ScZr₃Os₄ (1 1 0) surface (No. 229)
functional: DFT (PBEsol)
E_surf: 2.7 J m⁻²

Pd₃S (10-11) surface (No. 155)
functional: DFT (r2SCAN)
remark: perhaps lowered by a distortion
E_surf: 0.7 J m⁻²